Q: What does hybrid DFT (HSE06) give for interstitial H near the Si3N4/Si(111) interface (0.3 Å into Si from interface 1, 1 N bond(s) at q = +1, 1 Si bond(s) at q = -1) (remark: one site in one model; one charge is only metastable; this method missed its lab check)?
A: The ε_vert(-1→0) − E_V(Si) is 1.10 eV, the reorganization energy in the final charge state, q = -1 → 0 is 0.22 eV and the offset ΔQ of the potential energy minima in the configuration coordinate diagram, 0/-1 is 2.3 amu^½ Å.

Task: estimate the hybrid DFT (HSE06) result for V_Si near the SiO2/Si(111) interface (7.8 Å into the Si from interface 2, at a site bonded to 4 Si) (remark: one site in one model; one charge is only metastable; this method missed its lab check).
Answer: ε_vert(+2→+1) − E_V(Si) 0.04 eV, reorganization energy in the final charge state, q = +2 → +1 0.14 eV, ε_vert(+1→+2) − E_V(Si) -0.34 eV, reorganization energy in the final charge state, q = +1 → +2 0.24 eV and offset ΔQ of the potential energy minima in the configuration coordinate diagram, +2/+1 5.3 amu^½ Å